R-3m RbYS2(10-14) with a C2/m CuAl(11-2) overlayer was studied in r2SCAN+rVV10 (remark: this method failed a lab check: work of separation), where its work of separation (WoS) equals 0.879 J/m².